Calculated properties

Within B3LYP-D4/C-PCM with no outer waters, [Zr(C6H10NO4)(OH)(H2O)2](aq) (capped octahedral, singlet, ligand bound by 2 alcohol O, 1 amine N and 1 carboxyl O; ligand, in any protonation state: bicinate) is found to have a shortest bond length from Zr to the ligand's alcohol O of 2.012 Å, a longest bond length from Zr to the ligand's alcohol O of 2.056 Å, a Zr–O(carboxyl) distance of 2.153 Å, a Zr–N coordination bond length for the ligand's amine group of 2.483 Å, a Zr–O(hydroxide) bond distance of 2.084 Å and a distance from Zr to the nearest coordinated water oxygen of 2.351 Å.